Simulation summary

formula, space group, case, functional, calculated smallest direct gap [eV]
Cs2ClBr, No. 123, -1.5% isotropic strain within the (001) plane, HSE06, 6.274